Computed values

Crystal & Space group & Case & Theory & DOS near E$_{F}$ (about ±0.4 eV) [states/eV per atom] \\
\hline
CHf$_{6}$N & #163 & - & r²SCAN+rVV10 & 0.662 \\
AsB$_{2}$Ir$_{5}$Mg$_{2}$ & #127 & neutral antisite Mg on the Ir sublattice (14-fold site), 40-atom cell & OFR2 & 0.284 \\